Computed values

Within r2SCAN+rVV10, a free-standing (211) film of 5 cation layers cut from antipolar orthorhombic (Pbca) Hf0.5Zr0.5O2 (indexed on a 10.0 × 5.2 × 5.1 Å cell, Hf and Zr in alternate planes, at -1.5% biaxial strain, bare) (remark: not checked against measurements) is found to have an avg. O bond length (O CN = 2, lower-E_vac side) of 1.99 Å, an average Bader charge of O bonded to 2 cations at the surface with the lower vacuum level of -1.26 e, an avg. O bond length (O CN = 3, lower-E_vac side) of 2.14 Å, an average Bader charge of O bonded to 3 cations at the surface with the lower vacuum level of -1.33 e, an avg. O bond length (O CN = 4, lower-E_vac side) of 2.17 Å and an average Bader charge of O bonded to 4 cations at the surface with the lower vacuum level of -1.34 e.
Within harmonic transition-state theory on RPBE//rev-vdW-DF2, the reaction Ni(CH3CH(CH2)CH3)Cl* → NiCl* + CH3CH(CH2)CH3* on Al-terminated NiAl(100) (remark: the saddle has no imaginary mode on a rigid slab) is found to have a log10 of the forward rate constant in s⁻¹ at 200 °C of 8.7, a log10 of the forward rate constant in s⁻¹ at 300 °C of 9.4, a log10 of the forward rate constant in s⁻¹ at 400 °C of 9.9 and a log10(k_rev/s⁻¹) at 300 °C, per site at unit coverages of 5.6.